* A-La2O3, La-site Ge adjacent to the O vacancy, q = 0, S = 1/2, 4-fold coordinated O site with a mean La–O distance of 2.39 Å, approximate Cs symmetry: HSE06 hybrid DFT (remark: this charge is never the stable one) net spin magnetization summed over all Ge sites 0.53 electrons, net spin magnetization summed over all La sites 0.19 electrons, net spin magnetization summed over all O sites 0.28 electrons
* rutile GeO2 (No. 136), O-site N adjacent to the O vacancy, spin-1/2 center with charge 0 and roughly C_2v symmetry: r²SCAN on HSE06 geometries (remark: this charge is never the stable one) net spin magnetization summed over all Ge sites 0.54 electrons, net spin magnetization summed over all N sites 0.08 electrons, net spin magnetization summed over all O sites 0.38 electrons
* zinc-blende Si0.5Ge0.5, Si-site Tc, an ordered alloy, charge 0, spin 1/2, about D2d symmetry: DD-PBE0 on HSE06 geometries net spin magnetization summed over all Ge sites -0.04 electrons, net spin magnetization summed over all Si sites 0.09 electrons, net spin magnetization summed over all Tc sites 0.95 electrons
* baddeleyite (ZrO2), Zr-site Ge adjacent to Zr-site Si, defect charge +1, electron spin 1/2, point symmetry ~C1: DD-PBE0 on HSE06 geometries net spin magnetization summed over all Ge sites 0.00 electrons, net spin magnetization summed over all O sites 1.02 electrons, net spin magnetization summed over all Si sites 0.00 electrons, net spin magnetization summed over all Zr sites -0.02 electrons